Simulation summary

formula; symmetry; system; method; theoretical band gap [eV]
orthorhombic Ge₃Si₃N₈; Imm2; +1.5% isotropic strain within the (001) plane; HSE06@PBE; 3.5